compound  space group  case  theory  remark  result
wurtzite GaN  P63mc  vacancy of Ga next to interstitial F, net spin 1 μB at charge -1 and 0 μB at charge -2  HISS  such values missed their lab check  vertical photoluminescence energy for electron capture at charge -1 0.88 eV; E_opt (vertical), electron photoionization to the conduction band from charge -2 2.38 eV; vertical emission energy for radiative hole capture at charge state -2 1.68 eV; vertical absorption energy for exciting a valence band electron to the defect at charge -1 3.18 eV
anatase (TiO2)  -  Mn substituting for Ti, μ_tot(q = 0) = 3 μB, μ_tot(q = -1) = 4 μB  HISS  such values missed their lab check  vertical photoluminescence energy for electron capture at charge 0 0.69 eV; E_opt (vertical), electron photoionization to the conduction band from charge -1 3.22 eV
β-Ga2O3  C2/m  Ca on Ga's site next to a vacancy of Ga, on the Ga site with 4 O neighbours at a mean 1.84 Å and the Ga site with 6 O neighbours at a mean 2.00 Å, net spin 1 μB at charge +1 and 2 μB at charge 0  HISS  the same atoms are lower as another defect; the spin is unsure; may be a broken-symmetry spin state; such values missed their lab check  vertical photoluminescence energy for electron capture at charge +1 2.18 eV; E_opt (vertical), electron photoionization to the conduction band from charge 0 5.11 eV
baddeleyite-type HfO2  -  vacancy–Ba defect pair (Vac_O–Ba_Hf), 3-coordinate O site, mean O–Hf bond length 2.08 Å, spin-only moments 0 μB (charge 0) and 1 μB (charge -1)  r2SCAN  the host also self-traps holes; such energies were too low in their lab check  vertical emission energy for radiative hole capture at charge state -1 2.67 eV
cubic Y2O3  No. 206  Sn substituting for Y, 6-coordinate Y site, mean Y–O bond length 2.28 Å, spin-only moments 0 μB (charge +1) and 1 μB (charge 0)  DD-r²SCAN  one charge is never the lowest (negative U); the host also self-traps holes; such values missed their lab check  vertical emission energy for radiative hole capture at charge state 0 3.47 eV
hexagonal La2O3  No. 164  Ni substituting for La, μ_tot(q = 0) = 3 μB, μ_tot(q = -1) = 2 μB  HISS  such values missed their lab check  vertical photoluminescence energy for electron capture at charge 0 2.54 eV; E_opt (vertical), electron photoionization to the conduction band from charge -1 5.46 eV
α-Al2O3  -  C substituting for O, μ_tot(q = +2) = 0 μB, μ_tot(q = +1) = 1 μB  HISS  it has rearranged away from the named sites; a lower electronic state was found; one charge is never the lowest (negative U); such values missed their lab check  vertical photoluminescence energy for electron capture at charge +2 1.16 eV; E_opt (vertical), electron photoionization to the conduction band from charge +1 8.44 eV; vertical emission energy for radiative hole capture at charge state +1 1.01 eV; vertical absorption energy for exciting a valence band electron to the defect at charge +2 8.29 eV
wurtzite AlN  P63mc  Au on Al's site, net spin 1 μB at charge -1 and 0 μB at charge -2  HISS  such values missed their lab check  vertical photoluminescence energy for electron capture at charge -1 2.64 eV; E_opt (vertical), electron photoionization to the conduction band from charge -2 4.15 eV; vertical emission energy for radiative hole capture at charge state -2 2.47 eV; vertical absorption energy for exciting a valence band electron to the defect at charge -1 3.97 eV